DFT results

In experiments on bulk RbAuCdS2 (orthorhombic), the band gap is 2.81 eV.
Task: estimate the r²SCAN result for a (0 0 1)-oriented surface of RbAuCdS2 (rubidium gold cadmium sulfide) in Pcca (10.4 Å slab).
Answer: calculated Eg 0.84 eV

Task: estimate the r²SCAN+rVV10 result for a neutral Pt-on-S antisite (site 3 of 3) in Pt4S3Se4Te in Cm (24-atom cell, from the pure elements).
Answer: ΔEf 1.41 eV

Task: estimate the r²SCAN result for a neutral oxygen vacancy in YV4Cu3O12 (yttrium vanadium copper oxide) in Im-3 (40-site supercell).
Answer: electronic density of states near the Fermi level (within about 0.4 eV) 0.315 states/eV per atom, electron spin polarization in an energy window around EF 99.19 %, net spin magnetization integrated over the cell 6 μB and maximum local spin moment 1.046 μB

Task: estimate the r²SCAN result for gallium incorporated on the tungsten sublattice in tetragonal WO3 in P4/nmm (1 of 8 replaced).
Answer: energy of substitution 8.10 eV

Q: What does r²SCAN+rVV10 give for a (10-10)-oriented surface of IrNi2Sb6 (iridium nickel antimonide) in P-31m (11.5 Å slab) (remark: doubtful: it includes the strain energy of another functional's geometry)?
A: The surface formation energy is 1.16 J/m^2.

Task: estimate the HSE result for a (0 1 0)-oriented surface of Y2Cu2O5 (yttrium copper oxide) in C2/m (7.8 Å slab).
Answer: calculated minimum direct energy gap 0.480 eV

Q: What does HSE give for As substituting for C (site 1 of 3) in SnSi5C3Ge3 in Pmm2 (1 in 12) (remark: doubtful: it includes the strain energy of another functional's geometry)?
A: The energy of substitution is -0.49 eV.

Task: estimate the GAM result for a neutral indium vacancy (site 1 of 4) in In4Ga2PAs5 in P1 (36-atom supercell, elemental reference states) (remark: doubtful: it includes the strain energy of another functional's geometry).
Answer: ΔEf 2.10 eV